Calculated properties

A surface O atom (bonded to 2 Hf, and to Co of the adsorbate; level with the adsorbate-free surface's top heavy atom) beside the adsorbed product of the step CCTBA → CO* + C11H10Co2O5* (CCTBA dissociates at its Co-C bond) on bare monoclinic HfO2(-111) (coverage 0.76 per nm²) was studied in r2SCAN+rVV10 (remark: the product may have lower forms), where its shortest O–Hf bond equals 2.05 Å, its longest O–Hf bond equals 2.06 Å and its surface–adsorbate O–Co bond length equals 2.01 Å.